interstitial H in amorphous Ga-Zn oxide (Ga:Zn = 1:5) (charge -1, as a hydroxyl whose O is bonded to Ga at 1.91 Å, Zn at 2.02 Å, Zn at 2.21 Å, with the next O 1.59 Å from H) was studied in DFT-r2SCAN (remark: a learned potential made the glass; this method's wavenumbers just missed their lab check), where its harmonic O-H stretching frequency equals 2732 cm⁻¹, its r(O–H) equals 1.015 Å and its net Bader charge of H equals 0.62 e.
Within HSE06 on r2SCAN geometries, an In atom (bonded to 5 O at 2.05 to 2.30 Å) in amorphous indium gallium zinc oxide with an atomic ratio of In:Ga:Zn = 2:2:1 (defect-free, quenched sample 7) (remark: such values missed their lab check, which had only other elements; a learned potential made the glass) is found to have a ¹¹⁵In quadrupolar coupling constant C_Q of -409 MHz.
Within DFT-PBEsol, a vacancy–copper defect pair (v_Zn–Cu_Zn) in B4 ZnO (in the lowest form on its migration path) (remark: a rival form or path lies close; the supercell may bias an open shell's anisotropy; not checked against measurements) is found to have a lowest principal elastic dipole moment at charge -2 and EF = Ev (positive sign: defect expands the lattice) of -2.0 eV, an elastic dipole tensor, middle principal component, q = -2, EF at VBM, positive if the defect expands the lattice of -0.5 eV and a largest principal elastic dipole component, q = -2, Fermi level referenced to and set at the VBM (positive sign for lattice dilation) of 0.7 eV.
Within harmonic transition-state theory on optB88-vdW//rev-vdW-DF2, the reaction acac* + HI* → Hacac* + I* on Mo(110) (Hacac: acetylacetone (enol), acac: acetylacetonate) (remark: the same calculation in rev-vdW-DF2 missed its lab check on barriers) is found to have a base-10 logarithm of the per-site forward rate constant in s⁻¹ at 200 °C and unit coverages of 11.6, a base-10 logarithm of the per-site forward rate constant in s⁻¹ at 300 °C and unit coverages of 11.7, a base-10 logarithm of the per-site forward rate constant in s⁻¹ at 400 °C and unit coverages of 11.8 and a log10(k_rev/s⁻¹) at 300 °C, per site at unit coverages of 4.2.
Within PBE0-D3(BJ)//ωB97X-D3(BJ), the pre-reaction complex for MoO2Br2 + Si(OH)(CH3)(OSiH3)2 → MoO(OSi(CH3)(OSiH3)2)(OH)Br2 in the gas phase (singlet; second reactant: a molecular model of a silanol beside a methyl; surface modeled: a low-k organosilicate) (remark: not checked against measurements) is found to have an enthalpy relative to the separated reactants at 298 K of -42.7 kJ/mol.
outward hopping of atomic B at the Rh(111) facet (1.8 B atoms/nm², from its most stable site up to 2.15 Å deep to that on the surface) was studied in RPBE on rescaled rev-vdW-DF2 geometries (remark: not checked against measurements), where its overall classical barrier height (ZPE excluded) equals 1.49 eV.
Within r2SCAN+rVV10, La-doped wurtzite GaN with La on 16.7% of cation sites (stress-free, one quasi-random Ga40La8N48 cell) (remark: not checked against measurements) is found to have a unit-cell parameter a of 3.313 Å and a c of 5.331 Å.
An O atom (neighbours Zn at 1.97 Å (which has 4 O), In at 2.13 Å (6 O), Zn at 2.13 Å (4 O), In at 2.15 Å (5 O); 2.89 Å from the defect) at an O vacancy (charge +2; the missing O was bonded to 2 Ga and 1 Zn; nearest metals Zn at 2.1 Å, Ga at 2.3 Å, Ga at 2.8 Å, Zn at 3.1 Å and In at 3.1 Å) in amorphous In-Ga-Zn oxide (In:Ga:Zn = 2:1:2) was studied in r2SCAN with half a core hole (remark: such values missed their lab check; a learned potential made the glass), where its O K-edge XAS onset shift vs. the same atom in the defect-free structure equals -0.16 eV and its centre-of-gravity shift of the O K-edge absorption spectrum with respect to the same atom in the defect-free cell equals 0.23 eV.
Within DFT-r2SCAN, a freestanding 1.81 nm thick membrane with (110) surface orientation, made of MoSi2 (space group I4/mmm) (8 atomic layers, with 5.6 F atoms/nm² adsorbed in an ordered layer on the top face, 300 K, current along [1-10]) (remark: not checked against measurements) is found to have a width-normalized ballistic conductance of 5.27 G₀/nm, a ballistic conductance normalised to cross-sectional area of 0.225 ×10¹⁵ S/m², a per-area ballistic conductance ratio (G/A)/(G/A)_bulk of 2.00, a ratio of electrical conductivity to that of the bulk for a common constant relaxation time of 1.28 and a ballistic conductance normalized to the clean-film value in the same crystallographic direction of 0.852.
Within PBE0-D3(BJ)//ωB97X-D3(BJ), the gas-phase dissociation Rh(MeCp)(C4H6) → Rh(C4H6) + MeCp (ligand: butadiene) (remark: not checked against measurements) is found to have a bond dissociation energy at 0 K of 4.28 eV.
Within LC-ωPBE, an O vacancy near the interface of monoclinic HfO2(001) on amorphous SiO2 (6.0 Å into the amorphous SiO2 from interface 1, total charge 0, reaction: Si-Si + a free H atom → Si• + H-Si, or a bridge of H) (remark: one path at one site in one model; not checked against measurements) is found to have a forward reaction barrier of 0.09 eV, an energy of the transition state relative to the final state of 0.66 eV and a reaction energy ΔEr (EFS − EIS) of -0.57 eV.
*CO2 → *CO + *O over Ir(111) was studied in RPBE//rev-vdW-DF2 (remark: not checked against measurements), where its reaction energy with each species adsorbed separately equals -0.36 eV.
Within DFT-r2SCAN, boron interstitial migration in TiSi2 (space group Fddd) (with a the shortest axis and c the longest, at the highest saddle for diffusion within the (001) plane, B next to 3 Si and 1 Ti, host Si displaced off the lattice sites) is found to have a vibrational quantum of B for the lower of two modes orthogonal to the reaction coordinate (rigid host) of 48 meV and a ħω of B (stiffer of two modes perpendicular to the path, fixed host) of 92 meV.
Within RPBE//rev-vdW-DF2, conversion of the ring species cyclo[C(CHCH)CHCHCHCHCH]* to cyclo[C(CHC)CHCHCHCHCH]* with release of H* onto Ru(10-11) (remark: not checked against measurements) is found to have a reaction energy with each species adsorbed separately of -0.34 eV.
the gas-phase reaction TiEt(NMe2)3 → TiEt(NMe2)2 + NMe2 was studied in ωB97M(2)//PBE0-D3(BJ) (remark: not checked against measurements), where its bond dissociation enthalpy at 298 K equals 355.7 kJ/mol.
the gas-phase reaction GaF2(OH) → GaF2 + OH was studied in CCSD(T)//PBE0-D3(BJ) (remark: not checked against measurements), where its bond dissociation enthalpy at 298 K equals 424.1 kJ/mol.
a vacuum-separated ZrO2 (011) slab containing 8 cation planes and constructed from the non-centrosymmetric orthorhombic structure (space group Pca2_1) (polar axis c, with 1 × (O replaced by 2 F) on each face per 38 Å² cell, faces named by its polarization as cut) was studied in r2SCAN+rVV10 (remark: not checked against measurements; the film left that phase as it relaxed, and what it became depends on the search), where its half the slab's total excess 2D stress along the 5.27 Å lattice vector (tensile positive) equals -1.06 N/m, its excess stress per surface transverse to the 5.27 Å cell edge (positive values tensile) equals 0.44 N/m and its magnitude of the shear component of the excess stress per face along the 5.27 Å axis equals 0.62 N/m.
Adsorbed S* on the (111) facet of Pt (space group Fm-3m) (unreconstructed, with the B step (close-packed, with a triangular microfacet), on the vicinal (332) surface with terraces 12.8 Å wide, one S per 8.3 Å of step, with S at the step, bonded to 2 Pt of the step's edge and 1 Pt of the step's foot) was studied in DFT-PBEsol, where its z − z(unrelaxed step edge) equals 0.08 Å, its lateral distance from the unrelaxed step edge (positive towards the lower terrace) equals 1.47 Å and its closest S-Pt contact equals 2.25 Å.
C on O's site next to N on O's site in monoclinic HfO2 (space group P21/c) (charge 0, spin 1/2, on the O site with 4 Hf at a mean 2.20 Å and the O site with 3 Hf at a mean 2.08 Å, about C1 symmetry, nucleus: C with 1 N at 1.46 Å and 3 Hf at 2.14 to 2.31 Å, part of the defect and with the most spin) was studied in DFT-HSE06 (remark: this charge is never the stable one), where its ¹³C hyperfine tensor eigenvalue with the smallest absolute value equals 4.64 MHz, its A(¹³C) principal value (second largest in magnitude) equals 8.44 MHz, its ¹³C hyperfine tensor eigenvalue with the largest absolute value equals 161 MHz and its core-polarization correction to the ¹³C Fermi-contact hyperfine coupling equals -58.8 MHz.
Within transition-state theory on r2SCAN+rVV10, the etch step (*O)3SiBr + HCl(g) → (*O)3SiCl + HBr(g) (HCl replacing Br) on SiO2(101) surface in the α-cristobalite phase with a silanol number of 4.9 OH/nm² (single silanols) (1.63 nm² cell) (remark: this method missed its lab check on barriers) is found to have a log10 of the forward rate per vacant site (s⁻¹) from the gas at a reactant partial pressure of 1 Torr and 25 °C of -22.7, a log10 of the forward rate per vacant site (s⁻¹) from the gas at a reactant partial pressure of 1 Torr and 250 °C of -12.0, a log10 of the forward rate per vacant site (s⁻¹) from the gas at a reactant partial pressure of 1 Torr and 600 °C of -6.1, a base-10 logarithm of the first-order rate constant in s⁻¹ for reaction of the adsorbed reactant at 25 °C of -19.9, a base-10 logarithm of the first-order rate constant in s⁻¹ for reaction of the adsorbed reactant at 250 °C of -6.0 and a base-10 logarithm of the first-order rate constant in s⁻¹ for reaction of the adsorbed reactant at 600 °C of 1.4.
the gas-phase dissociation SiMe2(OSiMe3) → SiMe2 + OSiMe3 was studied in CCSD(T)//ωB97X-D3(BJ) (remark: not checked against measurements), where its bond dissociation energy at 0 K equals 4.61 eV.
Within r2SCAN-D4//ωB97X-D3(BJ), the process AlF2(NH2)(g) + e⁻ → AlF(NH2)(g) + F⁺(g) + 2e⁻ (remark: not checked against measurements) is found to have a thermodynamic energy threshold E_thr at 0 K of 24.15 eV.
the gas-phase dissociative ionization e⁻ + GaMe(NEt2) → GaMe⁺ + NEt2 + 2 e⁻ was studied in PBE0-D3(BJ)//ωB97X-D3(BJ) (remark: not checked against measurements), where its thermodynamic energy threshold E_thr at 0 K equals 9.22 eV.
Within r2SCAN+rVV10//rev-vdW-DF2, SiHCl3 adsorbed on Ru/Si-terminated CsCl-type RuSi(110) (remark: the same calculation in rev-vdW-DF2 missed its lab check; some starts fell apart, so it may be short-lived) is found to have a ΔE_ads (negative for stable adsorption) of -0.52 eV and a formation energy relative to HCl(g), SiH4(g) and H2(g) of -3.06 eV.